DFT results

| Compound | Space group | Functional | Hill-averaged shear modulus G<sub>H</sub> [GPa] | Isotropic Young's modulus in the Voigt–Reuss–Hill (VRH) scheme [GPa] | C<sub>11</sub> [GPa] | C<sub>12</sub> [GPa] | C<sub>13</sub> [GPa] | C<sub>33</sub> [GPa] |
|---|---|---|---|---|---|---|---|---|
| AuAg<sub>2</sub>In | I-4m2 | PET-OMat-S (machine-learned potential) | 13.79 | 39.27 | 92.87 | 79.54 | 84.18 | 92.41 |